{"formula": "reactant adduct of the vapor-phase abstraction step VCl₄ + SiCl₃ → VCl₃ + SiCl₄", "case": "in the S = 1 spin state", "xc": "ωB97X-D3(BJ)", "V-Cl internuclear distance for the bond broken in going from reactants to products [Å]": 2.12, "Mayer bond order of the V–Cl bond broken in the reaction": 1.17, "Si–Cl distance (bond formed in the reaction) [Å]": 3.89, "Mayer bond order of the new Si–Cl bond made by the reaction": 0.00}